Calculated properties

[B3LYP-D4/C-PCM] the second transition state in the aqueous cleavage of the Si-O bond of Si(OH)-O at a corner of the cube Si8O12, whose other corners bear H (a cluster model of SiO2) by water, 3 further explicit waters, in pure water, associative path; at this point: Si-O breaks and 4 H transfers: Si-O distance (bond to the leaving group) = 2.016 Å, magnitude of the imaginary frequency = 315 cm-1